Calculated properties

Formula	Space group	System	Method	Remark	Defect formation enthalpy ΔHf [eV]
HgCd₅S₆	P3m1	V_{Cd}× (site 4 of 5), 36-atom cell, μi = μi(pure element)	PBE+D3(BJ)	doubtful: it includes the strain energy of another functional's geometry	3.7